DFT results

1. gaseous Y(EtCp)2, name: bis(ethylcyclopentadienyl)yttrium: ωB97M-V//ωB97X-D3(BJ) contribution of yttrium 5s atomic orbitals to the molecular orbital that loses an electron on vertical ionization 50 %, contribution of yttrium 4d atomic orbitals to the molecular orbital that loses an electron on vertical ionization 34 %, contribution of carbon 2p atomic orbitals to the molecular orbital that loses an electron on vertical ionization 5 %, portion of the vertically ionised orbital falling outside the shells occupied in the free atoms 11 %, root-mean-square orbital radius r<sub>rms</sub> of the electron removed by vertical ionization 2.1 Å
2. gaseous Y(iPr-fmd), name: (N,N'-diisopropylformamidinato)yttrium: ωB97M-V//ωB97X-D3(BJ) contribution of yttrium 5s atomic orbitals to the molecular orbital that loses an electron on vertical ionization 77 %, contribution of yttrium 4d atomic orbitals to the molecular orbital that loses an electron on vertical ionization 10 %, portion of the vertically ionised orbital falling outside the shells occupied in the free atoms 8 %, root-mean-square orbital radius r<sub>rms</sub> of the electron removed by vertical ionization 2.3 Å
3. gaseous YI2, name: yttrium diiodide: ωB97M-V//ωB97X-D3(BJ) contribution of yttrium 5s atomic orbitals to the molecular orbital that loses an electron on vertical ionization 56 %, contribution of yttrium 4d atomic orbitals to the molecular orbital that loses an electron on vertical ionization 28 %, portion of the vertically ionised orbital falling outside the shells occupied in the free atoms 14 %, root-mean-square orbital radius r<sub>rms</sub> of the electron removed by vertical ionization 1.9 Å
4. gaseous YBr2, name: yttrium dibromide: ωB97M-V//ωB97X-D3(BJ) contribution of yttrium 5s atomic orbitals to the molecular orbital that loses an electron on vertical ionization 60 %, contribution of yttrium 4d atomic orbitals to the molecular orbital that loses an electron on vertical ionization 24 %, portion of the vertically ionised orbital falling outside the shells occupied in the free atoms 14 %, root-mean-square orbital radius r<sub>rms</sub> of the electron removed by vertical ionization 1.9 Å
5. gaseous Y(NH2)2, name: diamidoyttrium: ωB97M-V//ωB97X-D3(BJ) contribution of yttrium 5s atomic orbitals to the molecular orbital that loses an electron on vertical ionization 69 %, contribution of yttrium 4d atomic orbitals to the molecular orbital that loses an electron on vertical ionization 14 %, portion of the vertically ionised orbital falling outside the shells occupied in the free atoms 14 %, root-mean-square orbital radius r<sub>rms</sub> of the electron removed by vertical ionization 2.1 Å